Relaxed structures from a DFT study of the reaction H2O(g) → OH* + H* (dissociative adsorption; OH goes to the In atom and H to the N atom) at two bonded surface atoms (bare In and bare N) on clean InN(11-20)

They can include metastable forms and reference structures, such as a clean host or a free molecule. Learned potentials proposed many of the starting structures, and made any amorphous part.

A slab (H18In40N40O), relaxed in r2SCAN+rVV10 with the first 32 atoms held:
99
Lattice="12.2549 0 0 0 11.4112 0 0 0 25" pbc="T T F"
H 4.277 2.294 6
H 10.405 2.294 6
H 1.85 5.147 6
H 7.978 5.147 6
H 4.277 8 6
H 10.405 8 6
H 1.85 10.852 6
H 7.978 10.852 6
H 1.5 2.487 6.607
H 7.627 2.487 6.607
H 4.628 5.34 6.607
H 10.755 5.34 6.607
H 1.5 8.193 6.607
H 7.627 8.193 6.607
H 4.628 11.046 6.607
H 10.755 11.046 6.607
In 1.021 0 7.436
In 7.149 0 7.436
N 1.021 2.165 7.436
N 7.149 2.165 7.436
In 5.106 2.853 7.436
In 11.234 2.853 7.436
N 5.106 5.018 7.436
N 11.234 5.018 7.436
In 1.021 5.706 7.436
In 7.149 5.706 7.436
N 1.021 7.87 7.436
N 7.149 7.87 7.436
In 5.106 8.558 7.436
In 11.234 8.558 7.436
N 5.106 10.723 7.436
N 11.234 10.723 7.436
In 4.058 0.038 9.195
In 10.186 0.037 9.194
N 4.114 2.2 9.231
N 10.24 2.201 9.229
In 2.075 2.89 9.193
In 8.197 2.896 9.191
N 2.013 5.052 9.232
N 8.135 5.057 9.232
In 4.055 5.744 9.197
In 10.18 5.741 9.195
N 4.112 7.907 9.23
N 10.241 7.904 9.231
In 2.072 8.596 9.196
In 8.198 8.595 9.195
N 2.017 10.759 9.229
N 8.145 10.759 9.229
In 1.017 0.039 10.984
In 7.126 0.033 10.977
N 1.065 2.209 10.976
N 7.162 2.201 10.955
In 5.121 2.907 10.978
In 11.271 2.897 10.963
N 5.06 5.072 10.978
N 11.225 5.063 10.962
In 1.019 5.753 10.987
In 7.11 5.763 10.982
N 1.055 7.919 10.975
N 7.165 7.931 10.964
In 5.114 8.602 10.985
In 11.26 8.599 10.975
N 5.077 10.77 10.967
N 11.222 10.767 10.96
N 10.218 2.192 12.731
In 8.196 2.913 12.728
N 8.149 5.064 12.72
In 10.171 5.74 12.749
In 4.083 0.03 12.798
In 10.194 0.034 12.765
N 4.118 2.194 12.775
In 2.088 2.897 12.791
N 2.023 5.059 12.794
In 4.079 5.752 12.829
N 4.098 7.915 12.784
N 10.217 7.902 12.753
In 2.063 8.581 12.808
In 8.181 8.589 12.79
N 2.05 10.746 12.771
N 8.165 10.763 12.762
In 0.85 0.165 14.329
In 7.008 0.205 14.348
In 5.31 3.045 14.334
In 11.424 2.984 14.3
In 0.77 5.853 14.345
In 5.341 8.724 14.337
In 11.392 8.742 14.33
N 1.074 2.208 14.543
N 5.116 5.076 14.547
In 7.076 5.831 14.457
N 1.021 7.889 14.545
N 5.117 10.775 14.541
N 11.192 10.785 14.539
N 7.256 2.263 14.569
N 11.103 5.02 14.567
N 7.23 7.905 14.566
H 8.107 3.626 15.513
H 9.318 4.7 15.54
O 8.374 4.553 15.796

A slab (H18In40N40O), relaxed in r2SCAN+rVV10 with the first 32 atoms held:
99
Lattice="12.2549 0 0 0 11.4112 0 0 0 25" pbc="T T F"
H 4.277 2.294 6
H 10.405 2.294 6
H 1.85 5.147 6
H 7.978 5.147 6
H 4.277 8 6
H 10.405 8 6
H 1.85 10.852 6
H 7.978 10.852 6
H 1.5 2.487 6.607
H 7.627 2.487 6.607
H 4.628 5.34 6.607
H 10.755 5.34 6.607
H 1.5 8.193 6.607
H 7.627 8.193 6.607
H 4.628 11.046 6.607
H 10.755 11.046 6.607
In 1.021 0 7.436
In 7.149 0 7.436
N 1.021 2.165 7.436
N 7.149 2.165 7.436
In 5.106 2.853 7.436
In 11.234 2.853 7.436
N 5.106 5.018 7.436
N 11.234 5.018 7.436
In 1.021 5.706 7.436
In 7.149 5.706 7.436
N 1.021 7.87 7.436
N 7.149 7.87 7.436
In 5.106 8.558 7.436
In 11.234 8.558 7.436
N 5.106 10.723 7.436
N 11.234 10.723 7.436
In 4.061 0.043 9.195
In 10.18 0.038 9.193
N 4.118 2.205 9.234
N 10.236 2.201 9.23
In 2.075 2.89 9.19
In 8.195 2.89 9.2
N 2.015 5.052 9.229
N 8.144 5.054 9.231
In 4.06 5.74 9.197
In 10.182 5.743 9.196
N 4.112 7.902 9.228
N 10.24 7.907 9.23
In 2.074 8.597 9.192
In 8.198 8.596 9.196
N 2.018 10.759 9.228
N 8.142 10.759 9.232
N 1.017 2.209 10.95
In 0.989 0.041 10.964
In 7.137 0.045 10.985
N 7.193 2.212 10.982
In 5.144 2.897 10.99
In 11.225 2.905 10.984
N 5.092 5.066 10.962
N 11.203 5.071 10.976
In 7.14 5.75 10.984
In 0.997 5.756 10.97
N 1.04 7.922 10.961
N 7.182 7.918 10.972
In 5.132 8.599 10.972
In 11.244 8.603 10.98
N 5.091 10.765 10.956
N 11.197 10.773 10.974
N 4.088 2.196 12.728
In 2.076 2.893 12.711
N 2.039 5.05 12.747
N 4.092 7.9 12.746
N 2.04 10.76 12.737
In 4.073 0.043 12.764
In 10.185 0.048 12.794
N 10.222 2.211 12.797
In 8.156 2.892 12.838
N 8.167 5.05 12.771
In 4.081 5.737 12.785
In 10.19 5.74 12.803
N 10.219 7.904 12.771
In 2.073 8.6 12.768
In 8.184 8.598 12.8
N 8.159 10.763 12.78
In 0.869 0.148 14.321
In 6.94 0.187 14.343
In 11.46 3.023 14.337
In 0.854 5.904 14.308
In 6.94 5.856 14.334
In 5.287 8.719 14.327
In 11.418 8.745 14.325
In 5.133 2.979 14.457
N 1.071 7.939 14.54
N 5.045 10.755 14.532
N 1.137 2.205 14.553
N 7.1 2.227 14.56
N 5.043 5.066 14.559
N 11.227 5.056 14.552
N 7.186 7.9 14.551
N 11.21 10.79 14.552
H 2.447 2.486 15.418
O 3.388 2.647 15.866
H 3.314 3.475 16.357
